Computed values

PBE0@PBE run on GeBiSb3Te7 [P3m1], +1.5% (0001) biaxial strain, out-of-plane dimension fixed (remark: doubtful: the step to a band edge, which was taken from another method's bands, may not hold here) finished: calculated band gap = 0.82 eV
DFT-PBE run on WMoO6 [Amm2] (remark: doubtful) finished: harmonic mean of the directional hole effective masses = 1.672 m0
DFT-PBEsol run on YScGaN3 [Cm], +3% isotropic strain within the (001) plane finished: unit cell dimension a = 14.61 Å, length of lattice vector b = 3.322 Å, c = 6.301 Å, ρ_calc = 5.534 g/cm^3, average distance from each atom to its closest neighbor = 2.167 Å, distance from nitrogen to the closest atom in its first coordination shell = 1.986 Å
DFT-PBEsol run on Mg2AsI [R3m] finished: C33 = 27.61 GPa, C44 = 5.55 GPa
DFT (LDA) run on 2H-WTe2 finished: calculated band gap = 0.75 eV [expt.: WTe2 (1T', 6-layer polytype): band gap 0.06 eV (quantum spin Hall monolayer on bilayer graphene/6H-SiC, ARPES)]
DFT (r2SCAN) run on MnFe2Pd4Ni5 [Pmm2], +2.4% (100) biaxial strain, out-of-plane dimension fixed finished: magnetic moment per atom = 1.27 μ_B/atom
PET-OMat-S (machine-learned potential) run on Ti2Mo3Co3 [Amm2] finished: atomic volume = 13.9 Å^3/atom
GW (G₀W₀@PBEsol) run on Cs2AlGaS4 [C2], +2.4% isotropic strain within the (001) plane finished: calculated band gap = 4.89 eV
PET-MAD-S 1.6 (machine-learned potential) run on Ag2InSn [Cmmm], -1% isotropic strain within the (010) plane finished: strain energy = 1.519 meV atom⁻¹, average in-plane stress (tensile positive) = -1.150 GPa
HSE06@PBE run on cubic CsPbCl3 [Pm-3m] finished: calculated minimum direct band gap = 2.919 eV
DFT-PBE run on Nb2S3Se [P3m1] (remark: doubtful: it includes the strain energy of another functional's geometry) finished: enthalpy of formation = -1.00 eV/atom
WC run on MgNi4S6 [R-3], -1.5% uniaxial strain along [0001] finished: calculated band gap = 0.00 eV